Simulation summary

- CsCdP (space group P6_3/mmc, no. 194): DFT-r2SCAN net moment 0.00 μB/atom
- CuZn2GaS4 (space group Pmn2_1, no. 31): DFT-r2SCAN net moment 0.00 μB/atom
- KSbF6 (space group P42/mcm): DFT-PBE net moment 0.00 μB/atom
- PdHg (space group Imma, no. 74): DFT-r2SCAN net moment 0.00 μB/atom
- KBiTi2O6 (space group I4mm): DFT-HSE06 net moment 0.00 μB/atom
- BaPtTe (space group F-43m, no. 216): DFT-PBE net moment 0.00 μB/atom
- MnTeO3 (space group Pnma): DFT-r2SCAN net moment 0.00 μB/atom
- VFe4AlSi2 (space group P4/mmm): DFT-r2SCAN net moment 0.00 μB/atom